DFT results

Task: estimate the transition-state theory on optB88-vdW//r²SCAN+rVV10 result for the reaction O-H* + HfCp2Cl2 → O-Hf(C5H5)2Cl* + HCl (HfCp2Cl2 = dichlorobis(cyclopentadienyl)hafnium) at a full inhibitor layer of acetic acid (bound by AcOH + OH* → C2H3O2* + H2O; 3.4 per nm²), less one molecule per cell, on a-SiO2 with a surface OH coverage of 4.1 per nm² (A = 1.45 nm², P = 10 Pa) (remark: not checked against measurements; an unconfirmed saddle; one patch of a glass that a learned potential made; the separated products may be too high; the slab has a lower form; with estimated vibrations).
Answer: log10 of the net rate per site in s⁻¹ at 150 °C, ignoring competing reactions 0.0, log10 of the net rate per site in s⁻¹ at 250 °C, ignoring competing reactions -0.4 and log10 of the net rate per site in s⁻¹ at 350 °C, ignoring competing reactions -0.7

Q: What does r²SCAN+rVV10//rev-vdW-DF2 give for the reaction 4/3 RuOF4(g) + 2/3 Si2H6(g) → Ru(s) + 1/3 RuO4(g) + 4/3 SiF4(g) + 2 H2(g) (remark: this method missed its lab check, putting depositions too far uphill)?
A: The E_elec(products) − E_elec(reactants) is -11.57 eV, the Gibbs free energy of reaction at 200 °C and 1 bar partial pressure of each gas is -12.30 eV, the Gibbs free energy of reaction at 300 °C and 1 bar partial pressure of each gas is -12.44 eV and the Gibbs free energy of reaction at 400 °C and 1 bar partial pressure of each gas is -12.58 eV.

Task: estimate the ωB97X-D3(BJ) result for the gas-phase oxidative addition Ir(acac)(CO) + SiH4 → IrH(SiH3)(acac)(CO) (acac: acetylacetonate).
Answer: entropy of reaction at 298 K and 1 bar -139.2 J/(mol K) and ΔZPE_rxn 9.1 kJ/mol

Q: What does DFT (r2SCAN) give for an O atom (bonded to 1 Ga and 3 Zn; 3.64 Å from the defect) at an O vacancy holding two H (charge +2; as one H on metal and a hydroxyl; the missing O was bonded to 1 Ga and 2 Zn; nearest metals Ga at 2.1 Å, Zn at 2.2 Å, Zn at 2.5 Å, Zn at 3.3 Å and Ga at 3.9 Å) in low-density amorphous InGaZnO4 (5.53 g/cm³) (remark: such values missed their lab check; a learned potential made the glass)?
A: The ¹⁷O QCC (C_Q) is 2.00 MHz and the η (EFG) is 0.61.

Q: What does rev-vdW-DF2//r²SCAN+rVV10 give for the reaction [C4H10O3P]* + Ru(tmm)(CO)3 → [C4H10O3P]Ru(tmm)(CO)2* + CO (Ru(tmm)(CO)3 = tricarbonyl(trimethylenemethane)ruthenium) at a full inhibitor layer of butylphosphonic acid (bound by BuPO3H2 → PC4H10O3* + ½ H2; 5.9 per nm²), less one molecule per cell, on Mo(110) (clean surface) (surface cell area 1.54 nm²) (remark: not checked against measurements; from a constrained structure, not a true saddle; the reference layer relaxed to a lower form)?
A: The transition-state energy referenced to the reactants at infinite separation is 5.10 eV and the ΔE‡ (from the adsorbed state) is 5.44 eV.

Task: estimate the r²SCAN on HSE06 geometries result for the Al–F complex (Al_Hf–F_O) in monoclinic HfO2 (No. 14) (charge +1, spin 1/2, on the O site with 3 Hf at a mean 2.08 Å, about C1 symmetry, nucleus: Hf with 7 O at 2.02 to 2.28 Å, 2.12 Å from the atom with the most spin) (remark: a lower, rearranged state exists; the isotropic part lacks core polarization).
Answer: A_iso(¹⁷⁷Hf) -20.5 MHz and axial hyperfine constant b of hafnium-177 with A∥ = a + 2b -0.82 MHz

Q: What does rev-vdW-DF2 give for H loss from cyclo[CCH(O)CH2CH2CHCHCH2CH2]* to the surface, giving cyclo[CCH(O)CH2CH2CCHCH2CH2]* + H*, on Ir(111)?
A: The r(C···H) of the scissile bond in the transition structure is 1.44 angstrom, the rigid-slab imaginary frequency at the first-order saddle point, given as a positive number is 501 cm-1, the net adsorbate charge at the transition state from Bader analysis is -0.66 e and the ZPE correction to Ea,fwd is -0.08 eV.

Task: estimate the HISS result for the vacancy–H complex (v_Si–H_i) in Si (overall spin moment 0 μB when the defect charge is +1, 1 μB when it is 0).
Answer: configuration coordinate displacement ΔQ for the +1/0 transition 4.08 amu^½ Å and maximum ionic displacement between the +1 and 0 charge states 0.41 angstrom

Q: What does DFT-LDA give for bilayer PtSe2 stacked AbC AcB with one layer rotated in plane by 180° (stacking sequence read from the bottom up, capital letters denote anions) (remark: not checked against measurements)?
A: The valence band edge Ev relative to the vacuum above the top surface is -5.098 eV and the conduction band edge with respect to the vacuum level above the slab is -4.706 eV.

Task: estimate the ωB97M-V//ωB97X-D3(BJ) result for gaseous RuO2Cl2 (name: dichlorodioxoruthenium) (remark: not checked against measurements; unsure, as CCSD(T) disagrees; the double hybrid and the other functionals disagree).
Answer: IE_v 10.66 eV

Q: What does RPBE + harmonic transition-state theory on rescaled r²SCAN geometries and vibrations give for interstitial B (B_i) diffusion in Rh1 Si1 (No. 62) (fastest direction: [100], at 1 bar B2H6 and 1 bar H2, dilute limit, compound formation neglected) (remark: not checked against measurements; beyond the dilute limit, so only a formal value)?
A: The base-10 logarithm of the permeability in atoms per meter per second at 800 °C is 17.7.

Task: estimate the r²SCAN+rVV10 result for the reaction Si-O + HCl → Si-Cl + H-O of one molecule with one Si-O bond in amorphous SiOC (9 at.% C, no H, modeled as Si42C10O64) (at one Si–O–Si linkage of 92°, 1.65 Å breaking bond selected for a low-energy saddle point, target Si bonded to 3 O and 1 C, leaving O to 2 Si) (remark: barely checked against measurements; the glass is a bond-switching model; probably about 0.2 eV too low, to judge by coupled cluster on molecules; the highest of 2 saddles).
Answer: reaction barrier measured from the free molecule and the empty glass 0.11 eV and barrier height from the molecule's lowest-energy configuration adjacent to the bond 0.66 eV

Q: What does r²SCAN+rVV10 give for Ti(OMe)4 adsorbed on bare Cu(111) (coverage 1.14 per nm², intact) (remark: this method missed its lab check; counts from the monomer, though the vapour can be largely dimers)?
A: The ΔE_ads (negative means binding) is -1.25 eV.

Q: What does PBE0-D3(BJ)//ωB97X-D3(BJ) give for the polar dissociation of an isolated Mg(CF3)Cl molecule to MgCl⁺ and CF3⁻ by electron impact (remark: not checked against measurements)?
A: The thermodynamic threshold energy at 0 K is 8.87 eV.

Task: estimate the rev-vdW-DF2//r²SCAN+rVV10 result for the reaction C6H5S* + H* → PhSH at a full inhibitor layer of benzenethiol (bound by PhSH + OH* → C6H5S* + H2O; 2.7 per nm²) on amorphous Al2O3 with 7.2 OH per nm² (1.11 nm² cell) (remark: r2SCAN+rVV10 missed its lab check on layers' densities and losses; one patch of a glass that a learned potential made; other bonds change too; the reference surface relaxed to a lower form; the slab has a lower form).
Answer: ΔE_rxn to the separated products 0.52 eV and ΔE_des (gaseous product) 0.69 eV

Q: What does r²SCAN+rVV10 give for the band of the symmetric N-C stretch of CH3 bonded to N (mixed with the rock of CH3 bonded to N; 3 modes per cell) at the reacting site after the step N-H* + Hf(NMe2)4 → N-Hf(NMe2)3* + HNMe2 on β-Si3N4(0001) with 6.0 NH2/nm² and 6.0 NH/nm² (1.5 nm² surface cell) (remark: such values missed their lab check in r2SCAN+rVV10; the product may have lower forms)?
A: The mean harmonic wavenumber weighted by IR intensity is 971 cm-1 and the vibrational wavenumber in the harmonic approximation with hydrogen exchanged for deuterium is 834 cm-1.

Q: What does PBE0-D3(BJ)//ωB97X-D3(BJ) give for the gas-phase ion-pair formation e⁻ + Al(C5Me5) → Al⁺ + C5Me5⁻ + e⁻ (remark: not checked against measurements)?
A: The thermodynamic threshold energy at 0 K is 8.62 eV.